{"formula": "MnSbO4", "sg": "#65", "xc": "r²SCAN+U", "nearest neighbours (Mn–O) [Å]": 1.94, "nearest neighbours (Sb–O) [Å]": 1.98}
{"formula": "pyrite-type OsS2", "sg": "#205", "xc": "DFT-r2SCAN", "nearest neighbours (S–S) [Å]": 2.25, "nearest neighbours (Os–S) [Å]": 2.36}
{"formula": "GaNaK2As2", "sg": "#72", "xc": "r²SCAN+rVV10", "nearest neighbours (Ga–As) [Å]": 2.55, "nearest neighbours (Na–As) [Å]": 2.93, "nearest neighbours (K–As) [Å]": 3.29}
{"formula": "hexagonal LiI", "xc": "r²SCAN+rVV10", "nearest neighbours (Li–I) [Å]": 2.75}
{"formula": "AlGaBaS4", "sg": "#125", "xc": "r²SCAN+rVV10", "nearest neighbours (Al–S) [Å]": 2.26, "nearest neighbours (Ga–S) [Å]": 2.29, "nearest neighbours (Ba–S) [Å]": 3.26}
{"formula": "WCuBa2O6", "sg": "#139", "xc": "DFT-r2SCAN", "nearest neighbours (W–O) [Å]": 1.91, "nearest neighbours (Cu–O) [Å]": 1.99, "nearest neighbours (Ba–O) [Å]": 2.78}
{"formula": "Y3IrO6", "sg": "R-3", "xc": "DFT-r2SCAN", "nearest neighbours (Ir–O) [Å]": 2.07, "nearest neighbours (Y–O) [Å]": 2.21}
{"formula": "NdTlTe2", "sg": "#166", "xc": "r²SCAN+rVV10", "nearest neighbours (Nd–Te) [Å]": 3.18, "nearest neighbours (Tl–Te) [Å]": 3.44}
{"formula": "Ni4Mo4O19", "sg": "#1", "xc": "r²SCAN+U", "nearest neighbours (O–O) [Å]": 1.21, "nearest neighbours (Mo–O) [Å]": 1.73, "nearest neighbours (Ni–O) [Å]": 1.78}
{"formula": "LiTeI4", "sg": "#66", "xc": "r²SCAN+rVV10", "nearest neighbours (Te–I) [Å]": 2.93, "nearest neighbours (Li–I) [Å]": 2.97}
{"formula": "ZnCsBP2O8", "sg": "#2", "xc": "DFT-r2SCAN", "nearest neighbours (B–O) [Å]": 1.46, "nearest neighbours (P–O) [Å]": 1.51, "nearest neighbours (Zn–O) [Å]": 1.92, "nearest neighbours (Cs–O) [Å]": 3.13}
{"formula": "AgPdF4", "sg": "C2/m", "xc": "DFT-r2SCAN", "nearest neighbours (Pd–F) [Å]": 1.96, "nearest neighbours (Ag–F) [Å]": 2.35}
{"formula": "Nd2Co(SO4)2(TeO3)2", "sg": "P-1", "xc": "r²SCAN+U", "nearest neighbours (S–O) [Å]": 1.47, "nearest neighbours (Te–O) [Å]": 1.88, "nearest neighbours (Co–O) [Å]": 2.07, "nearest neighbours (Nd–O) [Å]": 2.38}
{"formula": "Sn3Ti2O10", "sg": "#35", "xc": "DFT-r2SCAN", "nearest neighbours (Ti–O) [Å]": 1.94, "nearest neighbours (Sn–O) [Å]": 2.03}
{"formula": "Cs2CuNbSe4", "sg": "Fddd", "xc": "r²SCAN+rVV10", "nearest neighbours (Nb–Se) [Å]": 2.41, "nearest neighbours (Cu–Se) [Å]": 2.44, "nearest neighbours (Cs–Se) [Å]": 3.66}
{"formula": "CaNi2Fe(PO4)3", "sg": "Imma", "xc": "r²SCAN+U", "nearest neighbours (P–O) [Å]": 1.52, "nearest neighbours (Fe–O) [Å]": 1.95, "nearest neighbours (Ni–O) [Å]": 2.05, "nearest neighbours (Ca–O) [Å]": 2.58}
{"formula": "Li3PS4", "sg": "Pmn21", "xc": "DFT-r2SCAN", "nearest neighbours (P–S) [Å]": 2.05, "nearest neighbours (Li–S) [Å]": 2.39}
{"formula": "RhAuS2", "sg": "#166", "xc": "DFT-r2SCAN", "nearest neighbours (Au–S) [Å]": 2.30, "nearest neighbours (Rh–S) [Å]": 2.37}
{"formula": "MgP6N12H4", "sg": "Cmce", "xc": "DFT-r2SCAN", "nearest neighbours (N–H) [Å]": 1.02, "nearest neighbours (P–N) [Å]": 1.59, "nearest neighbours (Mg–N) [Å]": 2.24}
{"formula": "MgZn2BeO4", "sg": "I-42m", "xc": "DFT-r2SCAN", "nearest neighbours (Be–O) [Å]": 1.67, "nearest neighbours (Zn–O) [Å]": 1.96, "nearest neighbours (Mg–O) [Å]": 1.98}
{"formula": "Sr4SbPO", "sg": "#107", "xc": "r²SCAN+rVV10", "nearest neighbours (Sr–O) [Å]": 2.44, "nearest neighbours (Sr–P) [Å]": 3.05, "nearest neighbours (Sr–Sb) [Å]": 3.31}
{"formula": "SmKTe2", "sg": "#166", "xc": "r²SCAN+rVV10", "nearest neighbours (Sm–Te) [Å]": 3.15, "nearest neighbours (K–Te) [Å]": 3.49}
{"formula": "HfSrN2", "sg": "#129", "xc": "DFT-r2SCAN", "nearest neighbours (Hf–N) [Å]": 1.99, "nearest neighbours (Sr–N) [Å]": 2.53}
{"formula": "perovskite CoRbF3", "xc": "r²SCAN+U", "nearest neighbours (Co–F) [Å]": 2.06, "nearest neighbours (Rb–F) [Å]": 2.92}
{"formula": "La4RhO7", "sg": "C2/m", "xc": "DFT-r2SCAN", "nearest neighbours (Rh–O) [Å]": 1.99, "nearest neighbours (La–O) [Å]": 2.31}
{"formula": "AuSn2", "sg": "Pbca", "xc": "DFT-r2SCAN", "nearest neighbours (Au–Sn) [Å]": 2.75}
{"formula": "InTeSe", "sg": "#14", "xc": "r²SCAN+rVV10", "nearest neighbours (Se–Se) [Å]": 2.59, "nearest neighbours (In–Se) [Å]": 2.68, "nearest neighbours (In–Te) [Å]": 2.77}
{"formula": "In4CdAs4Se", "sg": "#160", "xc": "r²SCAN+rVV10", "nearest neighbours (Cd–As) [Å]": 2.59, "nearest neighbours (In–As) [Å]": 2.62, "nearest neighbours (In–Se) [Å]": 2.62}
{"formula": "V2Mo2O11", "sg": "R-3m", "xc": "r²SCAN+rVV10", "nearest neighbours (Mo–O) [Å]": 1.71, "nearest neighbours (V–O) [Å]": 1.79}
{"formula": "Sc3SbTe3", "sg": "#214", "xc": "r²SCAN+rVV10", "nearest neighbours (Sc–Te) [Å]": 2.91, "nearest neighbours (Sc–Sb) [Å]": 2.93}
{"formula": "BiMo2O10", "sg": "#11", "xc": "r²SCAN+rVV10", "nearest neighbours (O–O) [Å]": 1.34, "nearest neighbours (Mo–O) [Å]": 1.71, "nearest neighbours (Bi–O) [Å]": 2.33}
{"formula": "NbAg3Te2Se2", "sg": "#35", "xc": "r²SCAN+rVV10", "nearest neighbours (Nb–Se) [Å]": 2.47, "nearest neighbours (Ag–Se) [Å]": 2.61, "nearest neighbours (Ag–Te) [Å]": 2.71}